crystal	space group	system	functional	remark	result
Mo5Si3	C2/c	-	GGA-PBEsol	-	density of states within about 0.4 eV of the Fermi level 0.670 states/eV per atom
VBaAsO₆	P312	-	GGA-PBEsol	-	elastic constant C13 56.33 GPa; elastic constant C33 128.6 GPa; elastic constant C44 36.98 GPa; Poisson's ratio (Hill average) 0.330; longitudinal speed of sound in a polycrystal 5.769 km/s; transverse speed of sound in a polycrystal 2.907 km/s
LiHSe (lithium hydroselenide)	Cc	neutral vacant Li site (Va_Li), 72-atom simulation cell	WC	doubtful: the moment doesn't fit the electron count, so bands are partly filled on this k-mesh	net spin moment of the cell 0.502 μB; largest spin moment on one atom 0.151 μB
InRh₃Mg₃	R-3m	neutral interstitial In (Inᵢ), 28-atom supercell, referenced to the pure elements	r²SCAN	-	formation energy -0.80 eV
RbBeCl3	Cmc21	-	r²SCAN	-	electron effective mass 0.46 electron masses
Al₄BaSeS₆	P1	mid pair	DD-RSH-CAM	-	computed widest gap near the Fermi level 4.740 eV; computed gap between filled and empty levels 4.740 eV
Ba3MoO6	R-3	-	DD-r2SCANH	-	computed widest gap near the Fermi level 4.719 eV; computed gap between filled and empty levels 4.719 eV
InZnRhZr	F-43m	neutral vacant Rh site (Va_Rh), 32-atom supercell, referenced to the pure elements	SevenNet-0 (machine-learned potential)	-	formation energy 1.55 eV
MgCa₂Ba	-	thin (110)-oriented layer, film thickness ~12 Å, plane indexed on the ordered lattice	r²SCAN	-	work function 2.66 eV
W₃Nb₂TaC₃	P3m1	-	r²SCAN	-	lattice constant a 3.093 Å; lattice constant c 14.32 Å
Ni6Co8AlRu	I4/mmm	-	SOGGA	-	magnetic moment 0.93 μB per atom
FeIr2Rh	I-4m2	(100) surface, 3.8 Å film	PET-OMat-S (machine-learned potential)	-	surface energy 2.55 J/m²
Zn₄NiY	P-6m2	-	r²SCAN	-	lattice constant a 5.127 Å; lattice constant c 4.150 Å
1T'-tantalum(IV) telluride	-	substitutional Sn impurity at the Te site (Sn_Te) (site 1 of 3), dopant: Sn, 2.78%	HSE06+D3(BJ)	-	density of states within about 0.4 eV of the Fermi level 0.286 states/eV per atom
CoLa₂SrBaTe₂O₁₂	R3	-	OFR2	doubtful: it includes the strain energy of another functional's geometry	energy of mixing from Ba2La2CoTe2O12 and Sr2La2CoTe2O12 in the R-3 structure 2.516 meV/atom
W₅Ta	C2/m	-	DFT-LDA	-	density of states within about 0.2 eV of the Fermi level 0.388 states/eV per atom
Zn₂Rh₃Sb	P-3m1	(11-20) surface plane, t_film = 4.3 Å	HSE	-	density of states within about 0.2 eV of the Fermi level 0.446 states/eV per atom
Ni₈PtCo₂	C2/m	(100) surface plane, t_film = 12.3 Å	HSE	-	magnetic moment 1.03 μB per atom
Pd₉MnHf₂	P4/mmm	-	MS-B86bl	-	density of states within about 0.4 eV of the Fermi level 0.507 states/eV per atom; spin polarisation near the Fermi level 5.71 %; largest spin moment on one atom 4.184 μB
Zn₈Ag₂Au₃Cu	Pm	-	PET-OMat-S (machine-learned potential)	-	bulk modulus 85 GPa
In₄Mg₄Ba₅	C2/m	(101) surface plane, t_film = 4.7 Å	r²SCAN	-	work function 2.20 eV
InHgTlBr₃Cl₃	P1	-	LAK	doubtful	electron effective mass 1.34 electron masses
Mn₂BaAs₂O	P4/mmm	neutral vacant Mn site (Va_Mn), 24-atom simulation cell	GGA-PBEsol	-	density of states within about 0.4 eV of the Fermi level 0.494 states/eV per atom; spin polarisation near the Fermi level -7.19 %; net spin moment of the cell 3.905 μB; largest spin moment on one atom 3.095 μB
SnZr₄PN₂	P-6m2	(11-20) surface plane, t_film = 6.7 Å	HSE	-	computed band gap 0.00 eV
B₂NP	P-4m2	neutral P-on-N antisite defect (P_N), 64-atom supercell, referenced to the pure elements	r²SCAN	-	formation energy 1.31 eV
Ir₂Ti₂SiGe	Pmn2₁	-	r²SCAN	-	density of states within about 0.4 eV of the Fermi level 0.627 states/eV per atom; energy of mixing from TiIrSi and TiIrGe in the Pnma structure 2.099 meV/atom
Ti₅HfN₅	C2/m	substitutional Nb impurity at the Hf site (Nb_Hf), sublattice concentration 1/4	r2SCAN+SOC	-	density of states within about 0.4 eV of the Fermi level 0.463 states/eV per atom
In2Ga2P3As	P1	neutral Ga-on-In antisite (site 1 of 4), 32-atom cell	r²SCAN	-	mean outward shift of the defect site's first shell of neighbours -0.127 Å; largest shift of a host atom 0.144 Å
RhCa₂F₈	C2/m	(100) surface plane, t_film = 9.0 Å	HSE	-	surface energy 0.45 J/m²
MgIn8	I4/mmm	(001) surface, 7.3 Å film	r²SCAN	-	work function 4.09 eV
Cu₂Rh₃Y	P6/mmm	substitutional La impurity at the Y site (La_Y), sublattice concentration 1/6	PET-MAD-S 1.6 (machine-learned potential)	-	substitution energy -0.29 eV
GaIn₄P₄As	I-4m2	neutral vacant In site (Va_In) (next to 4 P), 30-atom simulation cell	DFT-LDA	doubtful: the moment doesn't fit the electron count, so bands are partly filled on this k-mesh	net spin moment of the cell 0.545 μB; largest spin moment on one atom 0.176 μB